Hg3PtO2Br2 (C2/c); r2SCAN+D4; ρ 10.11 g/cm³; energy above the convex hull of competing phases 133 meV per atom
WCoSi (Ama2); r²SCAN; ρ 12.50 g/cm³; energy above the convex hull of competing phases 43 meV per atom; cohesive energy of the solid 6.13 eV per atom; DOS at E$_{F}$ 0.51 per eV per atom